Computed values

Formula, Symmetry, Functional, Remark, B/G, v_l [km/s], Transverse speed of sound [km/s], Mean sound velocity v_m [km/s], Θ_D [K], "κ_ph,min [W/(m·K)]"
CaRhPdAl5, Imm2, r²SCAN, "metallic, and in good metals electrons carry most of the heat", 2.52, 5.50, 2.80, 3.14, 357, 0.90
Ba3ZrF10, Cmcm, r²SCAN, -, 2.41, 4.41, 2.28, 2.55, 302, 0.79
Y2NiMnO6, C2/m, r2SCAN+U, -, 2.84, 6.71, 3.29, 3.69, 496, 1.5
Y6GeTe2S3, C2/m, r²SCAN, "metallic, and in good metals electrons carry most of the heat", 1.62, 5.09, 2.96, 3.28, 336, 0.72
Ba4TeSe2S, Imma, r2SCAN+rVV10, -, 1.73, 3.78, 2.16, 2.40, 214, 0.41
Y4Pt2Zn, R-3m, r²SCAN, "metallic, and in good metals electrons carry most of the heat", 2.77, 3.95, 1.95, 2.19, 226, 0.53
ZrPdAuAl, P6_3mc, r²SCAN, "metallic, and in good metals electrons carry most of the heat", 2.46, 4.93, 2.53, 2.84, 324, 0.82
ZrTe2, P63mc, r2SCAN+rVV10, "metallic, and in good metals electrons carry most of the heat", 1.67, 2.77, 1.60, 1.77, 167, 0.33
Ca3Au8Sn, R3m, r²SCAN, "metallic, and in good metals electrons carry most of the heat", 4.33, 3.15, 1.33, 1.50, 162, 0.42
CsHgBr3, P3_121, r2SCAN+rVV10, -, 3.58, 2.00, 0.90, 1.02, 92, 0.19
Ba4Ga3Si, Pmm2, r²SCAN, "metallic, and in good metals electrons carry most of the heat", 1.61, 3.12, 1.82, 2.01, 184, 0.35
Sc3Cu2Ag, P4/mmm, r²SCAN, "metallic, and in good metals electrons carry most of the heat", 2.28, 5.09, 2.68, 2.99, 340, 0.85
Sc8P3Te4S, R-3m, r²SCAN, "metallic, and in good metals electrons carry most of the heat", 1.48, 5.77, 3.44, 3.81, 406, 0.90
ScCr4Al8, I4/mmm, r²SCAN, "metallic, and in good metals electrons carry most of the heat", 1.17, 7.44, 4.71, 5.18, 615, 1.5
Dy3Ru4Al12, P6_3/mmc, r²SCAN, "metallic, and in good metals electrons carry most of the heat", 1.63, 6.13, 3.57, 3.96, 462, 1.1
Pd4Ag3Al, I4/mmm, r²SCAN, "metallic, and in good metals electrons carry most of the heat", 3.67, 4.37, 1.95, 2.20, 263, 0.74